Calculated properties

When an O vacancy in amorphous InGaZnO4 (cooled at 3 K/ps) (mean over sites) is calculated with hybrid DFT (HSE06) (remark: a learned potential made the glass; not checked against measurements), the Ea,min (single vacancy hop, q = +2) is 0.68 eV.